DFT results

1. alpha-NaAlO2 (space group R-3m), neutral Al vacancy, 52-atom cell: PBE net spin magnetization integrated over the cell 3 μB, maximum local spin moment 0.345 μB
2. ordered BaZr0.5Ti0.5O3 (space group No. 225), neutral missing barium atom, 30-atom cell: LDA+U (remark: doubtful: the moment doesn't fit the electron count, so bands are partly filled on this k-mesh) net spin magnetization integrated over the cell 0.833 μB, maximum local spin moment 0.095 μB